Simulation summary

c-BN, H interstitial defect, net magnetization 1 μB (q = 0), 0 μB (q = -1), metastable geometry for q = 0 | HSE06 hybrid DFT | generalized coordinate change ΔQ, charge states 0/-1 1.39 amu^½ Å | largest atomic displacement between the 0 and -1 charge states 0.39 Å
a-InGaZnO (In:Ga:Zn = 2:1:3), In atom (neighbours O at 2.18, 2.22, 2.22, 2.25 and 2.44 Å; H at 1.79 Å; nearest metal Zn at 3.00 Å; 1.79 Å from the defect) at an O vacancy holding one H (charge -1; as H on metal; the missing O was bonded to 3 In; nearest metals In at 2.1 Å, In at 2.6 Å, In at 2.6 Å, Ga at 2.6 Å and Ga at 3.1 Å) | r2SCAN meta-GGA (remark: such values missed their lab check, which had only other elements; a learned potential made the glass; the structure isn't a minimum in HSE06; it may ionize in a larger cell; metals trap two of the electrons, and in HSE06 such forms are almost never as stable as charge +1) | quadrupole coupling constant C_Q of ¹¹⁵In -310 MHz | asymmetry parameter η of the electric field gradient tensor 0.54
Na on Zr's site in amorphous Ru50Zr50, mean over sites | r2SCAN meta-GGA (remark: not checked against measurements; a learned potential made the glass; only 1 site gave a value; sites were chosen for an easy hop of the host's atom) | E_bind to an adjacent Zr vacancy (> 0 for attraction) 0.30 eV
4H-SiC, N substitutional on C adjacent to a P substitutional on Si, 4H polytype, charge 0, Cs symmetry, local vibrational mode: the 3rd highest of 3, mostly of atoms other than the defect's P and N, in a phonon gap | r2SCAN meta-GGA | mode KE fraction on one C at 1.80 Å from defect P (max. of 3 values) 0.23 | 2nd largest fractional contribution to the mode kinetic energy among the 3 C neighbours 1.80 Å away from the P of the defect 0.19 | squared amplitude of the normalised mass-weighted eigenvector on a C atom 1.80 Å from the defect P, 3rd largest of 3 such values 0.13 | fraction of the mode's kinetic energy on a Si atom 2.52 Å from the defect's P atom (larger fraction of 2 such atoms) 0.08 | kinetic energy fraction of the mode localized on the smaller contributor of the 2 Si neighbors at 2.52 Å from the defect P 0.06 | fraction of the mode's kinetic energy on a Si atom 2.51 Å from the defect's P atom 0.05